Formula & Space group & Theory & Result \\
\hline
thallium copper gold selenide Tl$_2$CuAuSe$_4$ & I-4, no. 82 & r2SCAN+rVV10 & calculated bandgap energy 0.00 eV \\
calcium copper nitride Ca$_2$CuN & Cmcm, no. 63 & r2SCAN & magnitude of C$_Q$(N) 0.456 MHz; max. NQR freq. (N) 0.401 MHz \\
Y-Sc-Ni compound YSc$_4$Ni$_5$ & P4/mmm, no. 123 & r2SCAN & interband contribution to ε$_2$ at 0.5 eV 71; interband contribution to ε$_2$ at 0.75 eV 23; interband contribution to ε$_2$ at 1 eV 19; interband contribution to ε$_2$ at 1.25 eV 13; interband contribution to ε$_2$ at 1.5 eV 8.6; interband contribution to ε$_2$ at 2 eV 7.3 \\
La-Pt-Al compound LaPt$_2$Al$_2$ & I4/mmm, no. 139 & r2SCAN & average atomic basin volume of lanthanum from Bader analysis 21.1 Å3; average atomic basin volume of platinum from Bader analysis 31.6 Å3; average atomic basin volume of aluminum from Bader analysis 7.1 Å3 \\
Ti6ZnSn & P-6m2 & r2SCAN & absorption cross section per unit volume of a small sphere in water from 400 to 700 nm 15 μm²/μm³; absorption cross section per unit volume of a small sphere in water from 700 to 1350 nm 4.8 μm²/μm³ \\
TaFeP2 & Pnma & r2SCAN & total magnetic moment per atom 0.47 μB/atom \\
Zr-Zn compound ZrZn$_5$ & Cmmm, no. 65 & r2SCAN & Zr 4d PDOS per atom integrated over occupied states 4.1; band center ε_4d − E$_F$ of occupied Zr states -1.84 eV; Zn 3d PDOS per atom integrated over occupied states 10; band center ε_3d − E$_F$ of occupied Zn states -7.47 eV \\
Fe-Co compound Fe$_5$Co$_4$ & I4/mmm, no. 139 & r2SCAN & mean Bader effective charge Q$_B$ of Fe 0.15 e; mean Bader effective charge Q$_B$ of Co -0.19 e \\
cubic perovskite SrSiO$_3$ & - & HSE06 & calculated minimum direct band gap 5.42 eV; calculated E$_g$ (with SOC) 4.73 eV \\
barium magnesium bismuth arsenide Ba$_2$MgBiAs & Cmc2$_1$, no. 36 & r2SCAN+rVV10 shifted to the HSE06 gap & long-wavelength refractive index 3.09; high-frequency dielectric constant 9.53; refractive index at 589 nm 3.90; optical birefringence (λ → ∞) 0.067; birefringence (λ = 589 nm) 0.702; threshold energy for direct absorption of 1 per micrometer 1.05 eV \\
Sc-Au-Ga compound Sc$_5$AuGa$_2$ & I4/mcm, no. 140 & r2SCAN & mean Bader effective charge Q$_B$ of Sc 1.41 e; mean Bader effective charge Q$_B$ of Au -3.07 e; mean Bader effective charge Q$_B$ of Ga -2.00 e \\
lithium strontium hafnium chloride Li$_2$SrHfCl$_8$ & P-1, no. 2 & r2SCAN+rVV10 shifted to the HSE06 gap & long-wavelength refractive index 1.73; high-frequency dielectric constant 2.99; refractive index at 589 nm 1.76; optical birefringence (λ → ∞) 0.040; birefringence (λ = 589 nm) 0.045; V-number 35 \\
lanthanum titanium selenide LaTi$_4$Se$_8$ & R-3m, no. 166 & r2SCAN & maximum spin moment within an atomic sphere 0.72 μB \\
silver cobalt fluoride Ag$_4$CoF$_7$ & P-1, no. 2 & r2SCAN+U & maximum spin moment within an atomic sphere 3.05 μB \\
BaV10O15 & Cmce & r2SCAN+U & DOS effective mass m$_d$* of the conduction band 11 mₑ; N$_c$ at 300 K 9.1e+20 per cm³; spacing of the two lowest conduction bands in the spin channel of the CBM 0.00 eV; m$_h$* (DOS) 24 mₑ; effective density of states in the valence band at 300 K 3e+21 per cm³; separation of the two highest valence bands in the VBM spin channel 0.00 eV \\
Ba$_2$La$_2$NiTe$_2$O$_{12}$ & R-3, no. 148 & r2SCAN+U & stiffness coefficient c$_{15}$ -0.9 GPa \\